Compound, Theory, "Thermopower S (undoped, T = 900 K) [μV/K]"
anti-K2NiF4-type K4OBr2, r2SCAN+SOC, -484